Simulation summary

With r2SCAN, we obtain for the (001) facet of NbSnZr (I4/mmm, #139) (film thickness 15.4 Å) a calculated electronic band gap of 0.00 eV.

With r2SCAN, we obtain for AgCo2Ir (R-3m, #166) a calculated electronic band gap of 0.00 eV.

Calculations on the (100) surface of Hf2TaSi2 (P4/mbm) (6.8 Å film) with r2SCAN+rVV10 yield a calculated electronic band gap of 0.00 eV.

Calculations on Au7Pd2 (P-31m, #162) with PBEsol yield a calculated electronic band gap of 0.00 eV.